Simulation summary

TiAuAl (I4mm), (100) surface, 8.8 Å film by EAM (force field) -> surface energy γ 1.16 J/m2
tetragonal BaPt2Zn4 (100) (P4_2/mnm), 7.9 Å slab by MACE-MPA-0 (machine-learned potential) -> surface energy γ 0.88 J/m2
monoclinic Al2O7Si2 (010) (C2/m), 12.2 Å slab by r²SCAN+D3(BJ) -> surface energy γ 1.54 J/m2
hexagonal Mg3Rh2Y3Zn (10-10) (P-62m), 19.2 Å slab by SOGGA -> density of states within about 0.2 eV of the Fermi energy 0.703 states/eV per atom
rhombohedral Pb4SSe2Te (11-20) (R3m), 10.8 Å slab by HSE06 -> EA 3.70 eV
BaScAu (P4/nmm), (100) surface, 12.0 Å film by r²SCAN+D3(BJ)-ATM -> surface energy γ 0.86 J/m2
tetragonal Cu5Ni4 (100) (I4/mmm), 11.2 Å slab by r²SCAN -> work function 4.46 eV
trigonal Hf2Se6V (P-31m) by PBEsol+DMFT -> theoretical electronic band gap 0.00 eV
hexagonal Al3CoSn2Zr3 (P-62m) by PBEsol -> isotropic aggregate V_S 3.073 km/s, Debye temperature Θ_D from the average sound velocity 384.9 K
rhombohedral Bi2Cs2HgRb2 (11-20) (R-3m), 15.9 Å slab by LDA (remark: doubtful: it includes the strain energy of another functional's geometry) -> surface energy γ 0.24 J/m2
orthorhombic BiIn2Te (001) (Cmcm), 15.3 Å slab by r²SCAN -> work function 4.38 eV
Heusler AlPd2Sc (Fm-3m), silicon substitutional on aluminum, substitution level 1/8 by mBEEF (remark: doubtful: it includes the strain energy of another functional's geometry) -> substitution energy 0.94 eV
In9Sn2Bi (P4/mmm), neutral In-on-Sn antisite, 24-atom cell by r²SCAN+SOC (remark: doubtful: the cells may differ in a second way, such as a distortion that only some of them made, so their differences needn't come from the stated change) -> density of states within about 0.4 eV of the Fermi energy 0.465 states/eV per atom
tetragonal IrNi (001) (I4_1/amd), 11.2 Å slab by r²SCAN -> mean NN distance 2.558 Å, distance between the top and bottom atomic planes of the slab 9.311 Å, separation of the closest pair of atoms 2.540 Å
CuBiO3 (P21/c) by MACE-MPA-0 (machine-learned potential) -> G_VRH 25.78 GPa, E_Hill 63.99 GPa, Hill-averaged Poisson ratio 0.241, isotropic aggregate V_P 3.227 km/s, isotropic aggregate V_S 1.885 km/s, Debye temperature Θ_D from the average sound velocity 254.2 K
tetragonal Ag3Zr2 (110) (I4/mmm), 7.1 Å slab by EAM (force field) -> surface energy γ 1.21 J/m2
Ga2Al2P3As (C2), neutral P-on-As antisite, 32-atom cell by PBEsol -> mean radial shift ⟨Δr⟩ of the defect's first neighbours (negative if inward) -0.058 Å, maximum host-atom displacement 0.061 Å
tetragonal C6Hf5Ti (P4/mmm), neutral vacancy on the hafnium sublattice (site 3 of 3), 48-atom host supercell, chemical potentials taken from the elemental phases by LDA (remark: doubtful: it includes the strain energy of another functional's geometry) -> formation energy E_f 10.05 eV
NiAl3 (Pnma), Pd substituting for Ni, 1 in 8 by r²SCAN -> density of states within about 0.4 eV of the Fermi energy 0.268 states/eV per atom
trigonal Al4GaIn3P8 (P3m1), zinc substitutional on gallium, substitution level 1/4 by PBEsol -> substitution energy 0.82 eV
orthorhombic GeKRbZn (Amm2), strontium substitutional on potassium, substitution level 1/8 by r²SCAN -> unit-cell edge length a 6.032 Å, lattice parameter b 10.69 Å, unit cell dimension c 8.040 Å, mean distance between the dopant and its 15 nearest neighbours 3.872 Å, per-atom volume change ΔV/V_0 -1.806 %
rhombohedral Cd3Mg2S3Se2 (11-20) (R3m), 6.2 Å slab by HSE06 -> surface energy γ 0.44 J/m2
CaIr4Si2 (P42/mnm), (001) surface, 9.6 Å film by PBEsol -> density of states within about 0.2 eV of the Fermi energy 0.768 states/eV per atom
orthorhombic O12Pb4SnTi2Zr (Fmm2) by SevenNet-0 (machine-learned potential) -> formation energy -2.15 eV atom⁻¹
rhombohedral Al3AsGaSb3 (R3m), neutral vacancy on the gallium sublattice, 32-atom host supercell, chemical potentials taken from the elemental phases by SevenNet-0 (machine-learned potential) -> formation energy E_f 1.23 eV
hexagonal Al6CoSi2 (P-62m), germanium substitutional on silicon, Ge doping level: 25% by MN12-SX -> density of states within about 0.4 eV of the Fermi energy 0.181 states/eV per atom
tetragonal Al4RhRu3 (P4/mmm) by PBEsol -> volume 13.2 Å^3/atom
orthorhombic Rh2W (Fmmm) by PBEsol+DMFT -> maximum long-time d-shell magnetic moment in the paramagnetic phase 0.000 Bohr magnetons, maximum short-time (τ = 0) d-shell moment 1.269 Bohr magnetons, mass enhancement factor 1.098
cubic Al16Ir7Ti6 (Fm-3m), neutral aluminum antisite on the titanium site, 29-atom host supercell, chemical potentials taken from the elemental phases by r²SCAN -> formation energy E_f -0.26 eV
hexagonal Sc3Si2Zn4 (P-62m) by WC -> density of states within about 0.4 eV of the Fermi energy 0.349 states/eV per atom
tetragonal GeP4SiZn2 (I-4), tin substitutional on silicon, substitution level 1/4 by SCAN (remark: doubtful: it includes the strain energy of another functional's geometry) -> substitution energy 0.92 eV
L10 RhV, tungsten substitutional on vanadium, substitution level 1/16 by SevenNet-l3i5 (machine-learned potential) -> substitution energy 0.34 eV